Computed values

## Si substituting for Cu at the metastable form of the coincidence interface of Al-terminated θ-CuAl2(001) with Ta-terminated WC-type TaN(0001), interfacial solute density of one atom per 1.08 nm², 3:15 surface cells in coincidence at 15°, TaN side strained by 0.1% and -3.7%
r2SCAN results
remark: not checked against measurements; an idealized interface, with no sites tried inside the TaN; the clean interface may be only metastable
segregation energy at the most stable site, relative to a substitutional site in bulk CuAl<sub>2</sub> (negative = favorable segregation): -1.27 eV

## reaction 3/2 RhSi(s) + SiH2I2(g) → 1/2 Rh3Si4(s) + 1/2 SiI4(g) + H2(g)
rev-vdW-DF2 results
remark: not checked against measurements
electronic energy of reaction: -0.13 eV
Δ<sub>r</sub>G at 200 °C, p<sub>i</sub> = 1 bar for every gas: -0.30 eV
Δ<sub>r</sub>G at 300 °C, p<sub>i</sub> = 1 bar for every gas: -0.33 eV
Δ<sub>r</sub>G at 400 °C, p<sub>i</sub> = 1 bar for every gas: -0.36 eV

## the gas-phase reaction Al(CH3)3 + cyclo[NHSiH2NHSiH2] → Al(cyclo[NSiH2NHSiH2])(CH3)2 + CH4, second reactant: a molecular model of a silazane ring of two Si; surface modeled: silicon nitride
transition-state theory with Eckart tunneling on r2SCAN-D4//ωB97X-D3(BJ) results
remark: not checked against measurements; a structure keeps a stray imaginary mode
common logarithm of the high-pressure limiting rate coefficient in cm³ molecule⁻¹ s⁻¹ at 100 °C: -13.4
common logarithm of the high-pressure limiting rate coefficient in cm³ molecule⁻¹ s⁻¹ at 200 °C: -13.7
common logarithm of the high-pressure limiting rate coefficient in cm³ molecule⁻¹ s⁻¹ at 300 °C: -13.9
common logarithm of the high-pressure limiting rate coefficient in cm³ molecule⁻¹ s⁻¹ at 400 °C: -13.9

## As<sub>2</sub>Se<sub>3</sub> glass, reaction As-As + H2O → As-OH + H-As of one molecule with one As-As bond, at one 2.57 Å bond picked as typical, with the attacked As bonded to 2 Se and 1 As, and the leaving As to 2 Se and 1 As at angles of 96° and 97° to the bond, in the product
r2SCAN+rVV10 results
remark: a learned potential made the glass
distance d between the As at the site of attack and the leaving As: 4.77 angstrom
interatomic distance from the attacked As center to the O of the reacting molecule: 1.79 angstrom
distance between the O of the molecule and the transferred H: 2.26 angstrom
d(As_leaving–H_transferred): 1.54 angstrom

## Ga<sub>2</sub>O<sub>3</sub> in the amorphous phase, Ga atom (bonded to 4 O; 3.45 Å from the defect) at an O vacancy holding one H (charge +1; as H on metal; the missing O was bonded to 3 Ga; nearest metals Ga at 1.8 Å, Ga at 1.8 Å, Ga at 2.6 Å, Ga at 3.1 Å and Ga at 3.4 Å)
HSE06 on r2SCAN geometries results
remark: such values missed their lab check; a learned potential made the glass
nuclear quadrupole coupling constant C_Q of ⁷¹Ga: 15.9 MHz

## bixbyite In<sub>2</sub>O<sub>3</sub>, (H<sub>i</sub> + N<sub>O</sub>) complex, charge +1, spin 1/2, about C1 symmetry, nucleus: In with 5 O at 2.15 to 2.23 Å and 1 N at 2.19 Å, 2.19 Å from the atom with the most spin
r2SCAN on HSE06 geometries results
remark: this charge is never the stable one
local spin population from Voronoi analysis: -0.007 electrons

## amorphous SiO<sub>2</sub> surface with 4.1 fluorine atoms per square nanometer, etch step (*O)SiF3 + FNO(g) → *ONO + SiF4(g) (FNO breaking the last Si-O back bond; once the site has reacted with 1 HF), at the silicon atom originally bound to fluorine at 1.56, 1.57 and 1.57 Å and to oxygen at 1.61 Å, with the 1.61 Å bond being cleaved, 1.45 nm² slab model
r2SCAN+rVV10 results
remark: one patch of a glass that a learned potential made; one site of one small amorphous model; the surface is metastable, as it has a lower form
zero-point energy correction to the barrier relative to the adsorbed reactant: 0.03 eV
change in zero-point energy from the separated reactants to the transition state: 0.05 eV
ZPE correction to E<sub>ads</sub> (before reaction): 0.02 eV
ZPVE term in ΔE<sub>r</sub> (sep. reactants → sep. products): 0.00 eV

## the gas-phase ion-pair formation e⁻ + NiCl2(C2H4) → NiCl(C2H4)⁺ + Cl⁻ + e⁻
r2SCAN-D4//ωB97X-D3(BJ) results
remark: not checked against measurements
thermochemical reaction threshold ΔE(0 K): 7.81 eV

## reactant complex (RC) of the protolysis MoO<sub>2</sub>Br<sub>2</sub>(g) + N<sub>2</sub>H<sub>4</sub>(g) → MoO<sub>2</sub>(NH<sub>2</sub>NH)Br(g) + HBr(g), spin-zero state
PW6B95-D3(BJ)//ωB97X-D3(BJ) results
remark: not checked against measurements
enthalpy relative to the separated reactants at 298 K: -76.5 kJ/mol

## MnP-type NiSi, N<sub>i</sub>, in the energetically most favorable arrangement on its migration route
RPBE results
remark: a rival form or path lies close; not checked against measurements
P<sub>min</sub>, lowest principal value of the elastic dipole tensor P<sub>ij</sub> (P > 0 for expansion): 6.5 eV
median of the three elastic dipole tensor eigenvalues (positive when the crystal tends to expand): 8.7 eV
highest principal component of the elastic dipole tensor, P<sub>max</sub> (positive for expansion of the host): 13.5 eV

## Ir(111) with a quarter monolayer of O adsorbed at fcc hollows in a (2×2) pattern, N atom (bonded to N, and to Ir of the surface) of intact adsorbed N2O, adsorbate coverage of 0.98 per nm²
RPBE ΔSCF on r2SCAN+rVV10 geometries results
remark: at best metastable, as a reacted form is lower
N 1s binding energy (referenced to the Fermi level, calibrated to one measured line): 400.50 eV

## gaseous Al(iBu)Cl2, name: dichloro(isobutyl)aluminium
ωB97M-V without VV10//ωB97X-D3(BJ) results
permanent electric dipole moment: 2.59 D

## tetragonal Al-Ti compound Al<sub>3</sub>Ti (I4/mmm, tetragonal), Ni<sub>Ti</sub>, tetragonal D0_22-ordered, space group I4/mmm (No. 139)
r2SCAN + defect scattering theory results
remark: not checked against measurements
isotropic average of the dilute-limit defect resistivity per at.%: 43.5 μΩ cm per at.%
specific residual resistivity along the a axis (dilute limit): 39.9 μΩ cm per at.%
c-axis residual resistivity per atomic percent in the dilute limit: 50.9 μΩ cm per at.%

## monoclinic HfZrO<sub>4</sub> (hafnium zirconium oxide) (P2<sub>1</sub>, monoclinic), Si<sub>i</sub>, chemically ordered alloy
r2SCAN with HSE06 band edges results
remark: a lower state may be missing; such peaks were too low in GaN
photoluminescence peak energy for radiative recombination of a valence-band hole with the defect in charge state +2: 1.77 eV

## nitrogen–magnesium neutral-atom pair in isolation, lowest-energy state found, with respect to the isolated atoms
scalar-relativistic MP2 results
remark: not checked against measurements
pair interaction energy at an interatomic distance of 1.4 Å: 4.244 eV
pair interaction energy at an interatomic distance of 1.5 Å: 2.275 eV
pair interaction energy at an interatomic distance of 1.6 Å: 1.093 eV
pair interaction energy at an interatomic distance of 1.8 Å: -0.127 eV
pair interaction energy at an interatomic distance of 2 Å: -0.500 eV

## reaction Co(iPr-dad)2(g) + SiH3CH3(g) → CoSi(s) + 2 CH3CH(CH3)NCCHNC(CH3)CH3(g) + 1/2 C2H4(g) + 4 H2(g), iPr-dad: 1,4-diisopropyl-1,4-diazabutadiene
r2SCAN+rVV10//rev-vdW-DF2 results
remark: this method missed its lab check, putting depositions too far uphill
electronic energy of reaction: 4.17 eV
Δ<sub>r</sub>G at 200 °C, p<sub>i</sub> = 1 bar for every gas: 0.32 eV
Δ<sub>r</sub>G at 300 °C, p<sub>i</sub> = 1 bar for every gas: -0.34 eV
Δ<sub>r</sub>G at 400 °C, p<sub>i</sub> = 1 bar for every gas: -1.01 eV